At the DFT-PBEsol level, the (112̄0) face of Cl₂LiNa (R3̄m) (thickness t = 9.4 Å) shows a mean distance to the nearest neighbour of 2.507 Å, a distance between the film's outermost nuclei of 7.614 Å and a shortest distance between two atoms of 2.345 Å.

According to DFT (LDA), a 2D slab of HfSe₈Zr₃ (P3̄m1) (3 ML) has an ionization energy of 5.70 eV.